{"compound": "monoclinic Rb2Nb2P2S11", "space_group": "P2_1/m, #11", "method": "r2SCAN meta-GGA", "electronic part of the relative permittivity at the r²SCAN level": 4.72}
{"compound": "tetragonal LaRhIn5", "space_group": "P4/mmm, #123", "method": "r2SCAN meta-GGA", "total magnetic moment per atom [μB/atom]": 0.0}